According to DD-PBE0 on HSE06 geometries, Ca on Ga's site next to Mn on Ga's site in wurtzite GaN (space group P63mc) (charge -1, spin 2, about Cs symmetry, nucleus: Ga with 4 N at 1.94 to 1.95 Å, 3.12 Å from the atom with the most spin, mean of 2 alike) (remark: the sign means little, as η is near 1) has a ⁶⁹Ga nuclear quadrupole coupling eQV_zz/h of 2.12 MHz.